First-principles data

Task: estimate the r²SCAN+rVV10 result for the band of the bend of OH bonded to Si (mixed with the Si-O stretch of OH bonded to Si; motion of the slab's own bonds; the 3rd highest in wavenumber of 3 such; 2 modes per cell) at the reacting site before the step O-H* + SiMe3(OMe) → O-SiMe2(OMe)* + CH4 on a-SiO$_{2}$ surface at a coverage of 4.1 OH/nm² (simulation cell of 1.5 nm²) (remark: not checked against measurements; one small patch, and a learned potential made the glass).
Answer: out-of-plane IR intensity per cell 83 km/mol